DFT results

r2SCAN meta-GGA run on Al6WO12 (R-3), temperature: 300 finished: maximum directional lattice thermal conductivity at 300 K from the Boltzmann transport equation with r2SCAN = 14.77 W/mK, isotopically pure average lattice thermal conductivity at 300 K (r2SCAN, BTE) = 14.72 W/mK, 4ph scattering rate Γ_4ph normalised by the total rate for heat-carrying modes at 300 K (BTE with r2SCAN force constants) = 2.2 %, phonon mean free path at 50% cumulative lattice thermal conductivity at 300 K (BTE, r2SCAN) = 65.6 nm, BTE-calculated LTC along the a axis at 300 K using r2SCAN = 14.77 W/mK, lattice thermal cond. κ_latt ∥ b (T = 300 K, r2SCAN, Boltzmann eq.) = 14.77 W/mK